At the r2SCAN meta-GGA level, ordered Sn0.25Si0.75 (No. 115) shows a volume of 23.4 Å³/atom. At the PET-OMat-S (machine-learned potential) level, Ir3Ru3MoTi (No. 99) shows a volume of 14.5 Å³/atom. At the DFT (PBEsol) level, Ru2NiPdP2 (P-4m2) shows a volume of 13.4 Å³/atom. According to DFT (PBEsol), Al3AgFe2 (No. 123) has a volume of 12.9 Å³/atom. At the HSE06 hybrid DFT level, AuTaZr (No. 129) shows a volume of 19.2 Å³/atom. At the DFT (PBEsol) level, K4HCl2Br (No. 10) shows a volume of 30.3 Å³/atom. At the DFT-LDA level, ordered Cs0.5K0.5AgTe (No. 164) shows a volume of 31.5 Å³/atom. According to AM05, RbF2 (No. 139) (uniaxial strain ∥ [100]: +2%) has a volume of 19.6 Å³/atom. At the r2SCAN meta-GGA level, CaMg2BN3 (No. 194) shows a volume of 14.3 Å³/atom. According to SOGGA, MgCdTe2 (Amm2) has a volume of 33.1 Å³/atom. At the r2SCAN+D3(BJ) level, Li2TeBr6 (P-31m) shows a volume of 27.5 Å³/atom. At the HSE06 hybrid DFT level, Ca3La3Al2GaSi3 (C2) shows a volume of 26.6 Å³/atom. At the TPSS level, SnAgCa2 (No. 225) shows a volume of 26.7 Å³/atom. At the M06-SX level, ZnSrCs2I2Br4 (No. 139) shows a volume of 38.4 Å³/atom. According to PET-OMAD-S (machine-learned potential), ordered In0.125Al0.875N (No. 156) has a volume of 11.1 Å³/atom. According to rVV10, ordered Si0.5Ge0.5Cl2 (No. 31) has a volume of 28.1 Å³/atom.